PBEsol predicts that FeNiB2 in Pmc21 (+1.5% shear strain between [001] and [010]) has an energy relative to the unstrained cell of 0.843 meV/atom and a shear stress of 2.345 GPa. PET-OMat-S (machine-learned potential) gives ordered Sn0.5Ge0.5Se in R-3m, #166 (biaxial ε∥ = +1.5%, (11-20) plane) an energy relative to the unstrained cell of 3.250 meV/atom and a mean in-plane stress, positive in tension of 1.372 GPa. SevenNet-l3i5 (machine-learned potential) predicts that ordered W0.875Mo0.125 in C2/m, #12 (+0.8% uniaxial deformation along [010]) has an energy relative to the unstrained cell of 0.749 meV/atom and a uniaxial stress, positive in tension of 1.854 GPa. SevenNet-l3i5 (machine-learned potential) predicts that intermetallic RuNiAl3 in I4mm, #107 (biaxial ε∥ = +1%, (110) plane) has an energy relative to the unstrained cell of 1.846 meV/atom and a mean in-plane stress, positive in tension of 2.198 GPa. PET-OMAD-S (machine-learned potential) gives alpha-cadmium sulfate (biaxial ε∥ = +1.5%, (001) plane) an energy relative to the unstrained cell of 2.106 meV/atom and a mean in-plane stress, positive in tension of 1.828 GPa. PET-MAD-S 1.6 (machine-learned potential) gives intermetallic Fe2Co in R32, #155 (biaxial ε∥ = -1.5%, (0001) plane) an energy relative to the unstrained cell of 8.527 meV/atom and a mean in-plane stress, positive in tension of -9.511 GPa. optB86b-vdW gives ordered SnS0.75Se0.5Te0.75 in Pm, #6 (-2.4% uniaxial deformation along [010]) (remark: doubtful: it includes the strain energy of another functional's geometry) an energy relative to the unstrained cell of 4.006 meV/atom. Tersoff (force field) gives Si5C3 in P-43m (+3% biaxial strain in the (001) plane) an energy relative to the unstrained cell of 23.34 meV/atom and a mean in-plane stress, positive in tension of 9.068 GPa. r²SCAN gives tetragonal lanthanum niobate (+1.5% equibiaxial strain in (001), other strain components zero) an energy relative to the unstrained cell of 6.010 meV/atom and a mean in-plane stress, positive in tension of 4.352 GPa. MACE-MPA-0 (machine-learned potential) predicts that the cesium gold selenide CsAuSe in Cmcm, #63 (biaxial ε∥ = +1.5%, (001) plane) has an energy relative to the unstrained cell of 0.953 meV/atom and a mean in-plane stress, positive in tension of 0.251 GPa. SevenNet-0 (machine-learned potential) predicts that the titanium palladium germanide TiPdGe in P-62m, #189 (biaxial ε∥ = -3%, (0001) plane) has an energy relative to the unstrained cell of 11.06 meV/atom and a mean in-plane stress, positive in tension of -4.214 GPa. PBE+D3(BJ) predicts that the indium vanadium selenide InVSe4 in Pmn21, #31 (+1.6% equibiaxial strain in (001), other strain components zero) has an energy relative to the unstrained cell of 3.948 meV/atom and a mean in-plane stress, positive in tension of 1.889 GPa. r²SCAN predicts that ordered GaTe0.25Se0.25S0.5 in Fmm2, #42 (uniaxial [001] strain of -1.5%, laterally clamped) has an energy relative to the unstrained cell of 0.713 meV/atom and a uniaxial stress, positive in tension of -0.417 GPa. r²SCAN predicts that rock-salt LiCl in Fm-3m (+1% biaxial strain in the (001) plane) has an energy relative to the unstrained cell of 0.666 meV/atom and a mean in-plane stress, positive in tension of 0.624 GPa. SevenNet-0 (machine-learned potential) gives ordered K0.5Li0.5NbSe2 in P-3m1, #164 (+3% uniaxial deformation along [11-20]) an energy relative to the unstrained cell of 4.493 meV/atom and a uniaxial stress, positive in tension of 2.314 GPa. PET-MAD-S 1.6 (machine-learned potential) predicts that the sodium lithium fluoride Na5LiF6 in C2/m, #12 (-0.5% uniaxial deformation along [100]) has an energy relative to the unstrained cell of 0.073 meV/atom and a uniaxial stress, positive in tension of -0.406 GPa.